First-principles data

r2SCAN+rVV10 predicts that AgScTe2 [P-421m] has a calculated lowest direct bandgap including spin-orbit interaction of 0.55 eV.

r2SCAN gives K2PbF4 [#55] a calculated lowest direct bandgap including spin-orbit interaction of 4.49 eV.

r2SCAN+rVV10 gives TlAg2BiI6 [#146] a calculated lowest direct bandgap including spin-orbit interaction of 1.17 eV.

r2SCAN predicts that PbCdOCl2 [#14] has a calculated lowest direct bandgap including spin-orbit interaction of 3.60 eV.

r2SCAN+rVV10 predicts that RaPdCl6 [#166] has a calculated lowest direct bandgap including spin-orbit interaction of 0.86 eV.

r2SCAN+rVV10 predicts that Cs2SnO12H6 [#147] has a calculated lowest direct bandgap including spin-orbit interaction of 3.50 eV.

r2SCAN+rVV10 gives NaZnSbS3 [#11] a calculated lowest direct bandgap including spin-orbit interaction of 2.07 eV.

r2SCAN+rVV10 gives OsC4O4Cl2 [#15] a calculated lowest direct bandgap including spin-orbit interaction of 3.19 eV.

r2SCAN+rVV10 predicts that C7H13IO5 [#5] has a calculated lowest direct bandgap including spin-orbit interaction of 4.04 eV.

r2SCAN+rVV10 gives C5H5CuIN3O [#15] a calculated lowest direct bandgap including spin-orbit interaction of 0.76 eV.

r2SCAN+rVV10 gives Li2Pb2O3 [P21/c] a calculated lowest direct bandgap including spin-orbit interaction of 2.51 eV.

r2SCAN+rVV10 predicts that MgCdTe2 [#156] has a calculated lowest direct bandgap including spin-orbit interaction of 1.39 eV.